1. In₃MnNi₂O₉ (space group Cmcm): r²SCAN maximum spin magnetic moment on a single atom 2.330 μB
2. Mg2NiCd2Zn (space group F222), +2% uniaxial strain along [100]: PET-OMat-S (machine-learned potential) volume 18.5 A^3/atom
3. Al6PAs5 (space group Pm), -4.5% biaxial strain in the (001) plane: GFN1-xTB (tight binding) energy relative to the unstrained structure 40.93 meV per atom, mean in-plane stress (negative in compression) -7.184 GPa
4. La₄HfZr₂O₁₂ (space group R3̄): PBE0@PBE computed lowest direct bandgap 6.737 eV
5. HfZrN₂ (space group P4/mmm): LDA DOS near EF (about ±0.2 eV) 0.299 states/eV per atom, mean carrier speed at the Fermi energy 10.34 10⁵ m/s
6. ScBP2 (space group P3m1): LDA lowest ω_opt(Γ) (< 0 if imaginary) -113.7 cm⁻¹
7. NiAs2O6 (space group P-31m): PBE volume 10.1 A^3/atom
8. TaNbSb₂O₁₀ (space group Pm), (001)-plane biaxial strain: -2.4%: PBEsol volume 13.2 A^3/atom